Calculated properties

Bi4Te4SeS [P2/m, monoclinic] by vdW-DF2 → m_e* 0.09 mₑ